Simulation summary

crystal, system, functional, remark, acid dissociation constant (pKa) at 25 °C
solution-phase equilibrium [VO(OH)(H2O)4]⁺ ⇄ [VO(OH)2(H2O)2] + H⁺ + H2O (solvent: water), -, PBE0-D3(BJ)/SMD//B3LYP-D4 with no outer waters and a literature proton hydration energy, the same calculation in ωB97M-V/SMD missed its lab check; the method's mean absolute error on like measurements is 4.1 log units, 2.0
ionization of [Mn(OH)(H2O)5]²⁺ in water to H⁺ and the conjugate base [Mn(OH)2(H2O)4]⁺, -, r²SCAN-D4/SMD//B3LYP-D4 with no outer waters and a literature proton hydration energy, the same calculation in ωB97M-V/SMD missed its lab check; the method's mean absolute error on like measurements is 4.0 log units, -1.3
dissociation of protonated CH3N5 in water (CH4N5⁺ ⇌ CH3N5 + H⁺), "ligand, in any protonation state: 5-aminotetrazolate", LC-ωPBE-D3(BJ)/SMD//B3LYP-D4 with no outer waters and a literature proton hydration energy, the same calculation in ωB97M-V/SMD missed its lab check; the method's mean absolute error on like measurements is 3.8 log units, 0.2
ionization equilibrium [In(C3H2O4)(H2O)4]⁺ ⇌ H⁺ + [In(C3H2O4)(OH)(H2O)3] in aqueous media, "ligand, in any protonation state: malonate", r²SCAN-D4/SMD//B3LYP-D4 with 12 explicit outer waters, the same calculation in ωB97M-V/SMD missed its lab check; the method's mean absolute error on like measurements is 2.6 log units, 2.7